B2GP-PLYP-D3(BJ)//ωB97X-D3(BJ) predicts that the gas-phase ion-pair formation e⁻ + GeH(NH2) → Ge(NH2)⁺ + H⁻ + e⁻ (remark: not checked against measurements) has a thermochemical threshold energy at 0 K of 9.15 eV.

ωB97M-V//ωB97X-D3(BJ) predicts that the gas-phase electron-impact dissociative ionization Ru(O<sub>2</sub>CH)<sub>2</sub> + e⁻ → O<sub>2</sub>CH⁺ (rearranged) + Ru(O<sub>2</sub>CH) + 2e⁻ (remark: not checked against measurements) has a thermochemical threshold energy at 0 K of 11.93 eV.

B2GP-PLYP-D3(BJ)//ωB97X-D3(BJ) gives gas-phase dissociative attachment (e + CF<sub>3</sub>CF<sub>2</sub>CHF<sub>2</sub> → CHF<sub>2</sub>⁻ + C<sub>2</sub>F<sub>5</sub>) (parent molecule: 1,1,1,2,2,3,3-heptafluoropropane) (remark: not checked against measurements) a thermochemical threshold energy at 0 K of 3.17 eV.

r2SCAN-D4//ωB97X-D3(BJ) predicts that the gas-phase dissociative electron attachment e⁻ + MeOH → CH2OH⁻ + H (parent molecule: methanol) (remark: not checked against measurements) has a thermochemical threshold energy at 0 K of 4.27 eV.

r2SCAN-D4//ωB97X-D3(BJ) predicts that the formation of the SF<sub>4</sub>⁺/Cl⁻ ion pair in electron collisions with free SF<sub>4</sub>Cl molecules (remark: not checked against measurements) has a thermochemical threshold energy at 0 K of 8.46 eV.

PBE0-D3(BJ)//ωB97X-D3(BJ) predicts that the formation of the GeH(CF<sub>3</sub>)⁺/H⁻ ion pair in electron collisions with free GeH<sub>2</sub>(CF<sub>3</sub>) molecules (remark: not checked against measurements) has a thermochemical threshold energy at 0 K of 11.02 eV.

r2SCAN-D4//ωB97X-D3(BJ) predicts that electron-impact cracking of SnFI<sub>3</sub> gas to SnFI<sub>2</sub>⁺ + I + 2e⁻ (remark: not checked against measurements) has a thermochemical threshold energy at 0 K of 10.51 eV.

ωB97M-V//ωB97X-D3(BJ) predicts that dissociative electron attachment to gas-phase GaCl<sub>3</sub>(AsH<sub>3</sub>) yielding Cl⁻ and GaCl<sub>2</sub>(AsH<sub>3</sub>) (remark: not checked against measurements) has a thermochemical threshold energy at 0 K of 0.71 eV.

r2SCAN-D4//ωB97X-D3(BJ) gives dissociative ionization of gaseous MnH(CO)<sub>3</sub> by electron impact to give MnH(CO)<sub>2</sub> + CO⁺ + 2 e⁻ (remark: not checked against measurements; a ground state's spin is unsure) a thermochemical threshold energy at 0 K of 15.46 eV.

r2SCAN-D4//ωB97X-D3(BJ) gives the gas-phase dissociative electron attachment e⁻ + MgCp(SH) → Mg(SH) + Cp⁻ (remark: not checked against measurements) a thermochemical threshold energy at 0 K of 1.74 eV.

PBE0-D3(BJ)//ωB97X-D3(BJ) predicts that electron-impact cracking of AlF<sub>3</sub>(C<sub>2</sub>H<sub>4</sub>) gas to AlF<sub>2</sub>(C<sub>2</sub>H<sub>4</sub>)⁺ + F + 2e⁻ (remark: not checked against measurements) has a thermochemical threshold energy at 0 K of 13.47 eV.

ωB97M-V//ωB97X-D3(BJ) gives the gas-phase dissociative electron attachment e⁻ + ZnMeBr → ZnMe⁻ + Br (remark: not checked against measurements) a thermochemical threshold energy at 0 K of 3.26 eV.

CCSD(T)//ωB97X-D3(BJ) predicts that the gas-phase dissociative electron attachment e⁻ + SiMe3Br → SiMe2Br + CH3⁻ (remark: not checked against measurements) has a thermochemical threshold energy at 0 K of 3.87 eV.

ωB97M-V//ωB97X-D3(BJ) gives electron-impact cracking of AlH<sub>2</sub>Cl gas to AlH<sub>2</sub>⁺ + Cl + 2e⁻ (remark: not checked against measurements) a thermochemical threshold energy at 0 K of 12.18 eV.

B2GP-PLYP-D3(BJ)//ωB97X-D3(BJ) predicts that the gas-phase dissociative ionization e⁻ + Si(OtBu) → Si⁺ + OtBu + 2 e⁻ (remark: not checked against measurements) has a thermochemical threshold energy at 0 K of 12.64 eV.

PBE0-D3(BJ)//ωB97X-D3(BJ) predicts that the gas-phase dissociative electron attachment e⁻ + NiCp(OH) → NiCp⁻ + OH (remark: not checked against measurements; a ground state's spin is unsure) has a thermochemical threshold energy at 0 K of 3.27 eV.

CCSD(T)//ωB97X-D3(BJ) gives dissociative electron attachment to gas-phase MoO<sub>2</sub>F yielding F⁻ and MoO<sub>2</sub> (remark: not checked against measurements; some of this molecule's thresholds have a large triples correction) a thermochemical threshold energy at 0 K of 2.57 eV.

B2GP-PLYP-D3(BJ)//ωB97X-D3(BJ) gives the gas-phase dissociative electron attachment e⁻ + SeO(OH)2 → Se(OH)2⁻ + O (remark: not checked against measurements) a thermochemical threshold energy at 0 K of 3.33 eV.

r2SCAN-D4//ωB97X-D3(BJ) gives the gas-phase dissociative ionization e⁻ + CH2ClCH2Cl → CH2Cl⁺ + CH2Cl + 2 e⁻ (parent molecule: 1,2-dichloroethane) a thermochemical threshold energy at 0 K of 12.23 eV.

CCSD(T)//ωB97X-D3(BJ) predicts that dissociative electron capture by gaseous RhBr<sub>4</sub> to give RhBr<sub>3</sub>⁻ and atomic bromine (remark: not checked against measurements; a large triples correction; a ground state's spin is unsure) has a thermochemical threshold energy at 0 K of -2.42 eV.

ωB97M-V//ωB97X-D3(BJ) predicts that dissociative electron capture by gaseous ReOBr to give ReO⁻ and atomic bromine (remark: not checked against measurements) has a thermochemical threshold energy at 0 K of 2.39 eV.

r2SCAN-D4//ωB97X-D3(BJ) predicts that electron-impact cracking of CoOBr gas to CoO⁺ + Br + 2e⁻ (remark: not checked against measurements) has a thermochemical threshold energy at 0 K of 12.35 eV.

PBE0-D3(BJ)//ωB97X-D3(BJ) gives the gas-phase dissociative electron attachment e⁻ + SiCl(OMe)3 → Si(OMe)3 + Cl⁻ (remark: not checked against measurements) a thermochemical threshold energy at 0 K of 1.53 eV.

CCSD(T)//ωB97X-D3(BJ) gives the gas-phase dissociative electron attachment e⁻ + ZrF2(NMe2) → ZrF(NMe2)⁻ + F (remark: not checked against measurements) a thermochemical threshold energy at 0 K of 6.22 eV.

ωB97M-V//ωB97X-D3(BJ) gives the gas-phase electron-impact dissociative ionization MoF<sub>5</sub>Cl + e⁻ → Cl⁺ + MoF<sub>5</sub> + 2e⁻ (remark: not checked against measurements) a thermochemical threshold energy at 0 K of 14.80 eV.

ωB97M-V//ωB97X-D3(BJ) gives the gas-phase ion-pair formation e⁻ + ZnH(OtBu) → Zn(OtBu)⁺ + H⁻ + e⁻ (remark: not checked against measurements) a thermochemical threshold energy at 0 K of 10.73 eV.

PBE0-D3(BJ)//ωB97X-D3(BJ) predicts that the gas-phase dissociative electron attachment e⁻ + AuO → Au + O⁻ (remark: not checked against measurements; includes a large, rough spin-orbit shift) has a thermochemical threshold energy at 0 K of 0.84 eV.

ωB97M-V//ωB97X-D3(BJ) predicts that the gas-phase dissociative electron attachment e⁻ + Ge(OMe)3 → Ge(OMe)2⁻ + OCH3 (remark: not checked against measurements) has a thermochemical threshold energy at 0 K of 1.19 eV.

PBE0-D3(BJ)//ωB97X-D3(BJ) predicts that the gas-phase dissociative ionization e⁻ + ZnCl(StBu) → Zn(StBu) + Cl⁺ + 2 e⁻ (remark: not checked against measurements) has a thermochemical threshold energy at 0 K of 17.41 eV.

r2SCAN-D4//ωB97X-D3(BJ) predicts that dissociative electron attachment to gas-phase SnF<sub>4</sub>(PH<sub>3</sub>) yielding F⁻ and SnF<sub>3</sub>(PH<sub>3</sub>) (remark: not checked against measurements) has a thermochemical threshold energy at 0 K of 1.35 eV.

B2GP-PLYP-D3(BJ)//ωB97X-D3(BJ) gives electron ionization of gaseous BBr with loss of a neutral bromine atom to leave B⁺ + 2e⁻ (remark: not checked against measurements) a thermochemical threshold energy at 0 K of 12.73 eV.

CCSD(T)//ωB97X-D3(BJ) predicts that the gas-phase dissociative ionization e⁻ + AlCl2(NHMe) → AlCl(NHMe) + Cl⁺ + 2 e⁻ (remark: not checked against measurements) has a thermochemical threshold energy at 0 K of 18.00 eV.